Simulation summary

formula  space group  theory  remark  surface-to-bulk band gap ratio (semilocal DFT) [%]
BeZnMg2Te4  Pc  derived from a search for surface states (r2SCAN+rVV10)  may differ on a face or cut of like energy  99
ZnCd2Te3  Cc  derived from a search for surface states (r2SCAN+rVV10)  may differ on a face or cut of like energy  100